DFT results

With HSE, we obtain for KNa2AgBr4 (space group I-4m2) a calculated bandgap of 3.42 eV.

Calculations on K2ZnMo2O8·2H2O (space group P-1) with HSE yield a calculated bandgap of 5.65 eV.

Calculations on Pb2HgO2Cl2 (space group C2/m) with HSE yield a calculated bandgap of 3.19 eV.

With HSE, we obtain for β-PbO (space group Pbcm) a calculated bandgap of 3.06 eV. As measured, it has a band gap of 2.8 eV (massicot).